DFT results

compound & space group & method & formation energy [eV/atom] \\
\hline
TaNi$_4$ & I4/m & RPA@r2SCAN & -0.20 \\